crystal & symmetry & theory & maximum zone-centre vibrational frequency of the computational cell [cm-1] \\
\hline
MgZnZrTiN$_{4}$ & P2/m, #10 & HSE06 & 704.3 \\